Computed values

r²SCAN+rVV10 run on OH-terminated α-cristobalite SiO₂(101) with 4.9 OH nm⁻² as single silanols, reaction O-BMe2* + NH3 → O-BMe(NH2)* + CH4 (co-reactant's ligand exchange; following O-H* + BMe3 → O-BMe2* + CH4; the grafted B is bonded to one O of the surface), cell area 1.63 nm² finished: calculated gap of the thin slab with its surface states (before the step) = 5.89 eV, calculated gap of the thin slab with its surface states (at the transition state) = 5.39 eV, calculated gap of the thin slab with its surface states (after the step, with any gaseous product gone) = 5.93 eV